Simulation summary

ScN model cluster Sc(OH)F(H<sub>2</sub>O)-NHSc(OH)<sub>2</sub>(H<sub>2</sub>O) at the first transition state of its scandium–nitrogen bond cleavage by HF in aqueous medium, 3 further explicit waters, etchant at 1 mol/L, a path on which the metal first binds the new group; at this point: Sc-F forms by B3LYP-D4/C-PCM -> Sc(central)–N(leaving) bond length 2.207 Å, imaginary-mode frequency ν<sub>i</sub> (magnitude) 127 cm^-1, forming Sc–F bond distance 2.762 Å, bond angle between the attacking and departing groups 77 deg